First-principles data

| formula | space group | theory | result |
|---|---|---|---|
| GeBiTe3 | No. 148 | r2SCAN+D3(BJ) | hole mass (harmonic mean over directions) 0.500 m_e |
| CuAg | No. 11 | DFT (r2SCAN) | shortest distance from Cu to its first shell of neighbours 2.494 Å; longest distance from Cu to its first shell of neighbours 3.034 Å |